Compound; Symmetry; Method; Lattice constant a [Å]; b-axis lattice constant [Å]; Unit-cell edge length c [Å]
NiCoCuO4; Pnma, No. 62; PBE+U; 9.363; 6.249; 5.074